[B2GP-PLYP-D3(BJ)//ωB97X-D3(BJ)] Sn(NH₂) → Sn + NH₂ (gas phase) (remark: not checked against measurements; an atom's spin-orbit lowering may be too small): BDE at 0 K = 3.03 eV
[B2GP-PLYP-D3(BJ)//ωB97X-D3(BJ)] I atom loss from gaseous TiCl₃I to form TiCl₃ (remark: not checked against measurements): BDE at 0 K = 2.71 eV
[B2GP-PLYP-D3(BJ)//ωB97X-D3(BJ)] the gas-phase dissociation Hf(NH2)3(NMe2) → Hf(NH2)3 + NMe2 (remark: not checked against measurements): BDE at 0 K = 4.14 eV
[CCSD(T)//ωB97X-D3(BJ)] F atom loss from gaseous TaFCl to form TaCl (remark: not checked against measurements; includes a large, rough spin-orbit shift; a ground state's spin is unsure): BDE at 0 K = 6.57 eV